Calculated properties

We ran DFT-PBE on a freestanding sheet of Hf3S3Te2Se and found that its average in-plane Young's modulus Y_2D is 64.56 N/m. When a (110)-oriented Zn3SO2 surface (No. 36) (5.2 Å film) is calculated with DFT-PBE, the surface energy σ is 0.52 J/m². We ran MS2 on a neutral Ga_i center in Ga3Al2P5 (No. 8) (30-atom cell, from the pure elements) (remark: doubtful: it includes the strain energy of another functional's geometry) and found that its E_f is 4.05 eV. We ran DFT-PBE on a thin film exposing the (001) face of Fe (about 13 Å thick, with Mo for the outermost Fe) and found that its electron work function is 4.66 eV.